PBEsol with a finer k-mesh on r²SCAN+rVV10 geometries predicts that a shorted capacitor of polar (Pca21) ZrO2 (001) between Mo(110) electrodes (8 cation planes thick, bcc Mo strained to fit the film, abrupt single-domain model, polarization counted from cubic fluorite, with 1 O removed for each outermost cation at its top interface) (remark: not checked against measurements; an energy is sensitive to the k-mesh) has an areal energy difference ΔE/A (polarised up minus polarised down) of 0.19 J/m².